Simulation summary

Q: What does r2SCAN+rVV10 give for an inhibitor layer of acetylacetone (enol) (bound by Hacac + OH* → C5H7O2* + H2O) on amorphous TiO2 with 4.1 OH/nm² (1.46 nm² cell, 0.7 molecules per nm²) (remark: one patch of a glass that a learned potential made; sensitive to the site)?
A: The highest occupied state of the slab referenced to the vacuum level is -6.51 eV and the conduction-band edge of the slab with respect to the vacuum level is -3.92 eV.

Q: What does binary-encounter-Bethe (BEB) theory on Hartree-Fock orbitals with an ωB97M-V threshold give for gaseous Ni(MeCp)F (name: fluoro(methylcyclopentadienyl)nickel) (remark: not checked against measurements; its ionization threshold is unsure; Hartree-Fock's electronic state may differ from DFT's)?
A: The total electron impact ionisation cross-section at 70 eV is 15.2 Å², the total electron impact ionisation cross-section at 100 eV is 15.4 Å², the total electron impact ionisation cross-section at 200 eV is 13.1 Å², the total electron impact ionisation cross-section at 500 eV is 8.22 Å² and the total electron impact ionisation cross-section at 1000 eV is 5.15 Å².

Q: What does rev-vdW-DF2 give for SiH2Cl2 adsorbed on Si-terminated tetragonal WSi2(112) (remark: this method missed its lab check)?
A: The ΔE_ads (negative for stable adsorption) is -0.38 eV and the formation energy w.r.t. HCl(g) + SiH4(g) + H2(g) is -1.97 eV.

Task: estimate the r²SCAN result for a Zn atom (bonded to 4 O; 3.89 Å from the defect) at an O vacancy (charge 0; the missing O was bonded to 2 In and 1 Ga; nearest metals In at 1.9 Å, In at 2.0 Å, Ga at 2.9 Å, Zn at 3.9 Å and Zn at 4.0 Å) in amorphous InGaZnO4 with a low mass density of 5.53 g cm⁻³ (remark: such values missed their lab check; a learned potential made the glass).
Answer: zinc-67 quadrupolar coupling C_Q -7.2 MHz and η (EFG) 0.60

Task: estimate the HSE result for interstitial Nb in diamond cubic Si (Fd-3m) (charge 0, spin 1/2, about C3v symmetry, nucleus: Si with 4 Si at 2.36 Å, 5.93 Å from the atom with the most spin, mean of 3 alike) (remark: sensitive to the k-mesh).
Answer: spin-up minus spin-down electron count in the atom's Voronoi cell 0.006 electrons, atomic s spin population ρ_s (PAW sphere) 0.001 electrons and l = 1 component of the spin population in the atom's PAW sphere 0.002 electrons

Task: estimate the r²SCAN result for aluminum substituting for silicon (AlSi) in zircon-type HfSiO4 (charge -1, atom: O with 1 Al at 1.72 Å and 2 Hf at 2.03 to 2.18 Å, 1.7 Å from the defect).
Answer: QTAIM atomic charge of O in the ground state -1.42 e and Δq_Bader(O) relative to the pristine bulk 0.06 e

Q: What does LAK on r2SCAN geometries give for an In atom (bonded to 5 O; 3.43 Å from the defect) at interstitial H (charge -1; as a hydroxyl; nearest metals Zn at 2.5 Å, Zn at 2.6 Å, Ga at 2.9 Å, In at 3.4 Å and Ga at 3.5 Å) in amorphous InGaZnO_x (In/Ga/Zn molar ratio 1/1/2) (remark: such values missed their lab check, which had only other elements; a learned potential made the glass; metals trap two of the electrons, and in HSE06 such forms are almost never as stable as charge +1)?
A: The ¹¹⁵In NQCC (C_Q) is -149 MHz.

Task: estimate the PBE0-D3(BJ)//ωB97M-V result for the gas-phase reaction BiBr3 + H2O → BiBr2(OH) + HBr (remark: not checked against measurements; the saddle lies below the separated products; the barrier from the reactants' complex may be much higher).
Answer: one-step activation enthalpy at 298 K relative to the separated reactants 52.1 kJ/mol

Task: estimate the ωB97X-D3(BJ) result for the gas-phase ligand exchange ZnCl2 + SiH3N(CH3)2 → Zn(N(CH3)2)Cl + SiH3Cl.
Answer: Δ_rS(298 K, 1 bar) 7.1 J/(mol K) and zero-point vibrational energy contribution to the heat of reaction -2.6 kJ/mol

Q: What does GGA-PBEsol give for interstitial Ag in HfO2 (Pca21) (in the lowest form on its migration path) (remark: a rival form or path lies close; the supercell may bias an open shell's anisotropy; not checked against measurements)?
A: The lowest principal elastic dipole moment at charge 0 (positive sign: defect expands the lattice) is 15.7 eV, the second-largest principal component of the elastic dipole tensor for charge state 0 (positive if the defect expands the lattice) is 23.5 eV and the elastic dipole tensor, max. principal value (q = 0, > 0 for expansion) is 30.8 eV.

Task: estimate the ωB97M-V/SMD//B3LYP-D4 result for the first transition state in the aqueous oxidation of the Si-Si bond of Si(SiH3)3-SiH3 (a cluster model of silicon) by H2O2 (3 further explicit waters, etchant at 1 mol/L, multistep oxidation; at this point: Si-O forms and 2 H transfers).
Answer: Wiberg bond index of the Si–Si bond to the leaving group 0.94, IAO partial charge of the central Si -0.20 e and IAO charge q(Si) of the leaving atom 0.53 e

Q: What does RPBE give for diffusion of the interstitial H along the coincidence interface of Al3Sc(111) with Ti-terminated TiN(111) (matched at 1:4 surface cells, rotated by 0°, TiN strained by -3.4% and -3.4%) (remark: the same calculation in r2SCAN missed its lab check; an idealized interface)?
A: The energy change on moving the defect from bulk Al3Sc to the boundary (negative if energetically favourable) is -1.29 eV.

Q: What does B2GP-PLYP-D3(BJ)//ωB97X-D3(BJ) give for the gas-phase dissociative electron attachment e⁻ + Co(CO)2(NO)(CNMe) → Co(CO)(NO)(CNMe)⁻ + CO (CNMe: methyl isocyanide) (remark: not checked against measurements; the double hybrid and the other functionals disagree)?
A: The reaction threshold energy from thermochemistry at 0 K is 1.21 eV.

Task: estimate the PBEsol + Boltzmann transport with a constant mean free path result for polarite (Pd2PbBi) (r2SCAN structure, axes b < a < c) (remark: the same calculation in r2SCAN missed its lab check; a component's sign depends on the scattering that is assumed).
Answer: normal Hall coefficient at 295 K (low field along a, negative for n-type conduction) -1.17 ×10⁻¹⁰ m³/C, weak-field ordinary Hall coefficient at 295 K with the magnetic field along the b axis -0.680 ×10⁻¹⁰ m³/C, low-field ordinary Hall coefficient R_H at 295 K for B ∥ c 1.49 ×10⁻¹⁰ m³/C and directional mean of the ordinary Hall coefficient for ω_cτ ≪ 1 at 295 K (R_H < 0 for electrons) -0.121 ×10⁻¹⁰ m³/C

Task: estimate the r²SCAN result for an In atom (bonded to 5 O; to 6 O without the defect; 2.28 Å from the defect) at an O vacancy (charge +2; the missing O was bonded to 3 In; nearest metals In at 2.3 Å, In at 2.5 Å, In at 2.6 Å, In at 2.6 Å and Ga at 3.5 Å) in a-In-Ga-O (cation ratio In:Ga = 3:1) (remark: such values missed their lab check, which had only other elements; a learned potential made the glass).
Answer: ¹¹⁵In NQCC (C_Q) -194 MHz and η (EFG) 0.79

Task: estimate the optB88-vdW//rev-vdW-DF2 result for the reaction CH2OH* → CH2* + OH* on Co(0001) (remark: not checked against measurements).
Answer: reaction energy with each species adsorbed separately -0.90 eV

Task: estimate the r2SCAN ΔSCF result for a complex of substitutional tin and hydrogen at an interstitial site (Sn(Ge)–H(i)) in diamond-cubic Ge (at the measured lattice, charge -1, atom: Ge with 1 H at 1.66 Å, 3 Ge at 2.43 Å and 1 Sn at 2.81 Å, 1.7 Å from the defect) (remark: such values missed their lab check; one k-point can split like atoms by about 0.3 eV).
Answer: Ge 2p core-electron binding energy shift (ΔCEBE) relative to the pristine lattice -0.50 eV, initial-state term of ΔE_B(Ge 2p) (defective minus perfect crystal) -0.53 eV and final-state term of the Ge 2p CLS (referenced to the defect-free bulk) 0.03 eV

Task: estimate the r²SCAN result for Al substituting for Zr and paired with an Zr self-interstitial in Zr4Al3 (P6/mmm, hexagonal) (lowest such form found).
Answer: defect relaxation volume (112-site supercell) 20.1 Å3

Q: What does rev-vdW-DF2 on r2SCAN+rVV10 geometries give for the reaction Si-N + NH3 → Si-NH2 + H-N of one molecule with one Si-N bond in amorphous SiOCN with 11% H (modelled as Si40O40N18C10H14) (lowest found in a search over such bonds) (remark: barely checked against measurements; the glass is a bond-switching model; probably about 0.2 eV too low, to judge by coupled cluster on molecules)?
A: The ΔE‡ (relative to the separated gas molecule and glass) is 0.48 eV.

Q: What does optB88-vdW//r2SCAN+rVV10 give for the reaction HfCpCl3 → HfCl3* + C5H5* (HfCpCl3 = trichloro(cyclopentadienyl)hafnium) at a full inhibitor layer of acetylacetone (enol) (bound by Hacac → C5H7O2* + ½ H2; 2.7 per nm²) on clean (111) facet of Cu (1.48 nm² cell) (remark: not checked against measurements; from a constrained structure, not a true saddle; the inhibitors move aside, over an unknown barrier)?
A: The transition-state energy referenced to the reactants at infinite separation is 0.16 eV, the activation barrier relative to the adsorbed state is 0.97 eV and the ΔE_TS = E_TS(with inhibitor) − E_TS(without inhibitor), best site on each surface is -0.02 eV.

Q: What does HISS give for the chlorine-on-oxygen substitutional defect in amorphous indium-gallium-zinc oxide (In:Ga:Zn molar ratio of 2:3:1) (at an O site originally bonded to Ga at 1.83 Å, In at 2.01 Å, In at 2.33 Å, Fermi level at the conduction band minimum, against ½Cl2 and ½O2) (remark: a learned potential made the glass; not checked against measurements; one site in one model)?
A: The defect formation energy, q = +1 is 2.82 eV.

Task: estimate the HSE06 (partly with r2SCAN force constants) + T-matrix and Boltzmann transport result for B on Zn's site in zinc-blende ZnSe (F-43m) (charge +1, no free-carrier scattering, 1e20 defects/cm³) (remark: the same calculation in r2SCAN missed its lab check on dopants that give free carriers; the defect's scattering is probably a little low).
Answer: lattice thermal conductivity κ_L at 300 K including only the force-constant perturbation of the defect 14.1 W m⁻¹ K⁻¹

Q: What does B2GP-PLYP-D3(BJ)//ωB97X-D3(BJ) give for gaseous InMe2(iPr) (name: isopropyldimethylindium) (remark: not checked against measurements)?
A: The first vertical ionization energy is 8.20 eV, the adiabatic ionisation potential (AIP) is 7.19 eV, the EA_ad is 0.30 eV and the VDE of the anion is 0.99 eV.

Task: estimate the r2SCAN+rVV10 result for the reaction GaCH3(g) + H* → GaH(CH3)* (insertion in a surface bond) at a surface N atom on H-terminated GaN(000-1) (H on three top atoms in four, 1.05 nm² cell).
Answer: d(Ga–N) at the TS (bond formed) 3.11 angstrom, d(Ga–H) at the TS (bond formed) 1.75 angstrom, TS bond length of the N–H bond that is cleaved 1.58 angstrom and lower limit of the transition-state imaginary frequency 1034 cm⁻¹

Q: What does PBE0-D3(BJ)//ωB97X-D3(BJ) give for gaseous ZrH2Cl (name: chlorodihydridozirconium) (remark: not checked against measurements; a structure keeps a stray imaginary mode; a ground state's spin is unsure)?
A: The EA_ad is 1.11 eV.

Q: What does optB88-vdW//rev-vdW-DF2 give for the reaction Co(Cp)* + H* → Co* + CpH* on Al/Co-terminated CoAl(110) (remark: this method puts whole depositions too far uphill; the program warned about an electronic state)?
A: The reaction energy with each species adsorbed separately is 0.90 eV.

Q: What does PBEsol on rescaled r2SCAN geometries give for hydrogen diffusing interstitially in MoP (P-6m2, hexagonal) (remark: not checked against measurements)?
A: The migration energy E_m along [001] excluding zero-point energy is 1.28 eV and the activation energy for migration parallel to [001] including r2SCAN zero-point energy is 1.20 eV.

Task: estimate the PBE0-D3(BJ) result for gaseous HfBr3.
Answer: dipole moment 0.01 D, E(HOMO) -6.07 eV, calculated E_gap (HOMO-LUMO) 3.65 eV, zero point energy 5.6 kJ/mol, standard molar entropy S°_m(298 K) 375 J/(mol K) and ω of the strongest IR band (harmonic) 276 cm⁻¹

Q: What does r2SCAN+rVV10 with HSE06 band edges give for chromium at an interstitial site (Cr(i)) in trigonal Te (P3121, trigonal) (in the growth that favours it most, with chemical potentials relative to the elements of -1.16 eV for Cr) (remark: an unsure finite-size correction; a lower state may be missing; not checked against measurements)?
A: The formation energy in the +2 charge state with the Fermi level at the valence band maximum is 1.30 eV, the formation energy in the +1 charge state with the Fermi level at the valence band maximum is 1.47 eV, the formation energy in the 0 charge state with the Fermi level at the valence band maximum is 2.04 eV and the defect formation energy at mid-gap is 1.77 eV.

Q: What does PBEsol ΔSCF on r2SCAN+rVV10 geometries give for a surface Ta atom (bonded to 5 N, and to C of the adsorbate; 0.6 Å below the adsorbate-free surface's top heavy atom; one of 3 alike) beside intact adsorbed aniline on clean, distorted cubic TaN(100) surface (coverage 0.65 per nm²) (remark: its lab check passed, but had no case like this; the thin slab distorts; the surface is metastable, as it has a lower form; the slab is probably too thin, so it may be 0.4 eV off; its calibration, in a metal, may not carry over)?
A: The Ta 4f7/2 core-electron binding energy (CEBE) from E_F on a scale anchored to one measured line is 23.69 eV.

Task: estimate the PBEsol ΔSCF on r2SCAN+rVV10 geometries result for a C atom (in C6H18N3Zr; bonded to 3 H and N; one of 6 alike) of the adsorbed product of the step O-H* + Zr(NMe2)4 → O-Zr(NMe2)3* + HNMe2 on surface-hydroxylated m-ZrO2(-111) (4.5 OH_br/nm²) (coverage 0.75 per nm²) (remark: its lab check passed, but had no case like this; the product may have lower forms).
Answer: C 1s XPS peak position on a binding-energy scale zeroed at the adsorbate-free surface's vacuum level and calibrated with one measured line 290.05 eV

Q: What does PBEsol on r2SCAN geometries give for zinc interstitial in amorphous Al3O3N (mean over cells' lowest sites) (remark: not checked against measurements; a learned potential made the glass)?
A: The (2+/0) level relative to the valence band maximum is 1.98 eV.